At the LAK on r2SCAN geometries level, an O atom (bonded to 2 Ga and 1 Zn; 3.61 Å from the defect) at an O vacancy (charge 0; the missing O was bonded to 1 In, 1 Ga and 1 Zn; nearest metals Zn at 1.6 Å, Ga at 1.8 Å, In at 2.5 Å, Zn at 2.6 Å and In at 3.1 Å) in amorphous InGaZnO4 of low density (5.24 g/cm³) (remark: such values missed their lab check; a learned potential made the glass) shows a ¹⁷O C_Q of 4.47 MHz.